Computed values

Sm6RuO12 (R-3)
functional: DFT (r2SCAN)
non-4f contribution to the total magnetic moment: 2 μB per formula unit
magnetic polarization J with 4f moments omitted: 0.085 T

K3Ba2NpS6 (C2/m)
functional: r2SCAN+rVV10
average QTAIM charge of K: 0.81 e
average QTAIM charge of Ba: 1.46 e
average QTAIM charge of Np: 2.08 e
average QTAIM charge of S: -1.24 e

LaYO2(CN2) (P3m1)
functional: r2SCAN with spin–orbit coupling
spin splitting ΔE_VB: 24 meV
spin-splitting energy ΔE (CB): 39 meV

PaAc3Sr2N6 (C2/m)
functional: DFT (r2SCAN)
convex hull distance ΔE_hull: 33 meV atom⁻¹
cohesive energy of the solid: 5.47 eV/atom
ρ_calc: 8.43 g/cm³
ΔE_f with SOC: -1.370 eV/atom